Calculated properties

| crystal | case | method | remark | result |
|---|---|---|---|---|
| one C atom on freestanding h-BN monolayer with a Stone–Thrower–Wales defect | transition state for passage through the defect, whose two faces differ after relaxation, one taken as the upper | r2SCAN+rVV10 | bonds of the sheet break open; the atom heals the defect | height above the sheet's mid-plane -1.19 angstrom; Bader charge q on the C atom -0.22 e; magnetic moment on C within the projector augmented-wave sphere 0.71 μB; minimum C(guest)–N(sheet) distance 1.34 angstrom; minimum C(guest)–B(sheet) distance 1.47 angstrom; maximum displacement of the membrane atoms 1.13 angstrom |
| one Cl atom on free-standing monolayer 1H-WSe2 with one Se vacancy in the upper face | where it lands from above | r2SCAN+rVV10 | - | height above the sheet's mid-plane 1.56 angstrom; Bader charge q on the Cl atom -0.58 e; magnetic moment on Cl within the projector augmented-wave sphere 0.03 μB; minimum Cl(guest)–W(sheet) distance 2.48 angstrom; maximum displacement of the membrane atoms 0.22 angstrom; total spin magnetic moment 1 μB |
| one V adatom on free-standing monolayer 1T-PtSe2 with one Pt vacancy | adsorbed state for incidence from below | r2SCAN+rVV10 | this method missed its lab check | height above the mid-plane of the sheet -1.29 angstrom |
| one Ti atom on free-standing monolayer 1H-MoS2 with one S vacancy in the upper face, at 2% biaxial tension | where it lands from below | r2SCAN+rVV10 | this method missed its lab check | height above the mid-plane of the sheet -2.57 angstrom |
| one Hf atom on suspended single-layer 1H-MoTe2 with one O substituting for Te on the upper side | at the saddle point for penetration through the sheet | r2SCAN+rVV10 | the top is a crossing of two electronic states | height above the mid-plane of the sheet -3.05 angstrom; Hf Bader charge 1.19 e; shortest Hf-Te distance 2.64 angstrom; shortest Hf-Mo distance 2.98 angstrom; deformation energy, E_def, of the 2D sheet 1.19 eV |
| 1T-HfSe2 monolayer, free-standing, with one top-side Se point vacancy and one V atom | relaxed adsorption geometry, approach from above | r2SCAN+rVV10 | this method missed its lab check | height above the mid-plane of the sheet 2.04 angstrom |
| one Ta atom on free-standing monolayer 1H-MoS2 with one S vacancy in the upper face, at 2% biaxial tension | where it lands from above | r2SCAN+rVV10 | this method missed its lab check | height above the mid-plane of the sheet 1.72 angstrom |
| one V atom on suspended single-layer 1H-TaS2 with one O substituting for S on the upper side | relaxed adsorption geometry, approach from above | rev-vdW-DF2 | the same calculation in r2SCAN+rVV10 missed its lab check | height above the mid-plane of the sheet 1.95 angstrom |